| Formula | Space group | System | Theory | Remark | Result | observed |
|---|---|---|---|---|---|---|
| CdMn3Se2Te2 | R3m, rhombohedral | at 0.5 GPa | r²SCAN | not the ground state | net spin moment 1.87 μ_B/atom | - |
| Al2Cu2Hf2IrPt | P-4m2, tetragonal | - | SG4 | - | average volume per atom 15.2 Å3/atom | - |
| Ba2SrCoSe6 | Fm-3m | - | r²SCAN | - | net spin moment 0.07 μ_B/atom | - |
| Ge2TeS3 | C2 | -1% uniaxial strain along [010] | HSEsol | - | strong-absorption edge at α = 10 × 10⁴ cm⁻¹ 3.068 eV; reflectance at 589 nm 21.38 %; real refractive index (589 nm) 2.720; extinction coefficient κ (λ = 589 nm) 0.000; real refractive index (193 nm) 2.043; extinction coefficient κ (λ = 193 nm) 1.889 | - |
| Sr2CuFeO3Se | P4/nmm | - | r²SCAN | - | enthalpy of formation -2.07 eV atom⁻¹ | - |
| Ca2MnS3 | C2/m, monoclinic | at 4 GPa | GGA-PBEsol | - | conduction-band effective mass 0.58 m_0 | - |
| Ca2SSb2Sr2 | I4/mmm, tetragonal | - | r2SCAN+rVV10 | - | conduction-band effective mass 0.27 m_0 | - |
| C18H10Br2N2 | P2_1/c, monoclinic | - | rVV10 | without LO-TO splitting | ω_max(Γ) 3462 cm⁻¹ | - |
| Mg4SiGeO8 | F-43m | - | HSE12s | - | calculated VBM–CBM gap 6.41 eV | - |
| C3In5N | P6_3mc, hexagonal | +0.75% biaxial strain in the (10-10) plane | r²SCAN | - | strain energy Es 0.913 meV atom⁻¹; mean in-plane stress σ∥ (positive = tensile) 1.324 GPa | - |
| Ti | R-3m | - | r²SCAN | - | lattice parameter a 2.927 Å; cell parameter along the c axis 21.07 Å; density 4.577 g/cm^3; avg. NN distance rNN 2.875 Å; minimum first-shell distance around Ti 2.875 Å; maximum distance from Ti to its first-shell neighbors 2.927 Å | Ti (hcp, P63/mmc): density 4.507 g/cm³ (293 K) |
| Ag3AlGa2S6 | P31c, trigonal | - | HSE06 | - | strong-absorption edge at α = 10 × 10⁴ cm⁻¹ 3.123 eV; reflectance at 589 nm 23.20 %; real refractive index (589 nm) 2.858; extinction coefficient κ (λ = 589 nm) 0.000; real refractive index (193 nm) 2.552; extinction coefficient κ (λ = 193 nm) 1.677 | - |
| Au5Bi2CoIn2 | P3m1, trigonal | - | GGA-PBEsol | doubtful | density of states within about 0.2 eV of the Fermi energy 0.477 states/eV per atom | - |
| plutonium(III) oxysulfide (Pu2O2S) | P-3m1, trigonal | - | GGA-PBEsol | - | net spin moment 2.00 μ_B/atom | - |
| Al4FeNiRu2 | P4mm, tetragonal | - | mTASK | - | net spin moment 0.31 μ_B/atom | - |
| BiLaO6Sn2 | R-3, rhombohedral | +1% uniaxial strain along [11-20] | PET-OMAD-S (machine-learned potential) | - | strain energy Es 0.108 meV atom⁻¹; axial stress under uniaxial loading (tensile positive) 0.427 GPa | - |
| BPRu2Sc | Cmcm, orthorhombic | - | HISS | - | average volume per atom 13.8 Å3/atom | - |
| CrN6Nb3Zr2 | P3m1, trigonal | spins alternating (0001) planes | HSE03 | - | density of states within about 0.4 eV of the Fermi energy 0.325 states/eV per atom; maximum local spin moment 2.418 μ_B | - |
| AlGa2PSe3 | Cm, monoclinic | on the lattice of Ga2AlAsSe3 | r²SCAN | - | calculated min. direct gap 0.825 eV | - |
| AsCl6Cs | F-43m, cubic | on the lattice of CsVCl6 | GGA-PBEsol | - | conduction-band effective mass 0.62 m_0 | - |
| Ag2MgSe4Ti | I-4, tetragonal | - | r2SCAN+D3(BJ) | - | enthalpy of formation -0.82 eV atom⁻¹ | - |
| AsOS | I4/mmm, tetragonal | - | GGA-PBEsol | - | wavenumber of the lowest-lying optical phonon at the Brillouin zone centre (negative if imaginary) -188.4 cm⁻¹ | - |
| Fe2GeTi | Fm-3m, cubic | on the lattice of HfFe2Ge | SevenNet-0 (machine-learned potential) | - | Hill-averaged shear modulus GH 21.47 GPa; Young's modulus (Voigt–Reuss–Hill average) 59.81 GPa; elastic stiffness c11 101.4 GPa; elastic stiffness c12 88.45 GPa; elastic stiffness c44 45.05 GPa; Poisson's ratio (Voigt–Reuss–Hill average) 0.393 | - |
| PtS3TeTi | P3m1, trigonal | - | r2SCAN+rVV10 | - | enthalpy of formation -0.93 eV atom⁻¹ | - |